Simulation summary

Calculations on WTi2VSe8 (Cmm2) with DFT (LDA) yield a formation energy of -0.7 eV per atom.

With SevenNet-0 (machine-learned potential), we obtain for Rb2ZnSeSO6 (R-3m) a formation energy of -1.4 eV per atom.